Simulation summary

According to PBEsol, the potassium copper manganese sulfide KCu3MnS4 in P-43m has an electronic DOS in a window of about ±0.2 eV centered on the Fermi energy of 0.586 states/eV per atom, a spin polarisation near the Fermi level of 100 % and a largest atomic spin magnetic moment of 2.566 μB.